DFT results

We ran RPBE ΔSCF on r2SCAN+rVV10 geometries on a surface Ni atom (bonded to 4 Si, and to S of the adsorbate; 0.3 Å above the adsorbate-free surface's top heavy atom) beside intact adsorbed BuSH on clean NiSi(010) (Pnma setting, b the shortest axis) (adsorbed at a surface density of 0.89 × 10¹⁴ per cm²) (remark: its lab check passed, but had no case like this; the thin slab distorts; the surface is metastable, as it has a lower form; at best metastable, as a reacted form is lower) and found that its ΔBE(Ni 2p3/2) vs. the substrate peak is -0.63 eV.